{"formula": "Ge-doped, O-deficient polar orthorhombic Pca2_1 ZrO2 with Ge on 3.12% of cation sites and uncompensated vacancies on 3.12% of O sites", "case": "fully relaxed, one Zr31GeO62 SQS, uniform switching through the tetragonal P4_2/nmc structure", "xc": "HSE06 on r2SCAN+rVV10 geometries", "theoretical band gap (at the transition state) [eV]": 2.33}
{"formula": "P21/c ZrO2 co-doped with 3.12% Ga on the cation sublattice and 1.56% F on the anion sublattice", "case": "0 GPa, Zr31GaO63F quasirandom supercell, single configuration", "xc": "DFT-r2SCAN", "remark": "not checked against measurements", "theoretical band gap (counting any defect levels) [eV]": 4.16}